Simulation summary

1. intermetallic MoCrPt6 in P4/mmm, biaxially strained by +3% in the (100) plane, cell otherwise fixed: MACE-MPA-0 (machine-learned potential) energy relative to the unstrained structure 42.62 meV/atom, average in-plane stress (tensile positive) 13.55 GPa
2. scandium indium nitride (Sc5InN6) in P4/mmm, biaxially strained by -3% in the (001) plane, cell otherwise fixed: DFT-PBEsol energy relative to the unstrained structure 36.77 meV/atom, average in-plane stress (tensile positive) -18.62 GPa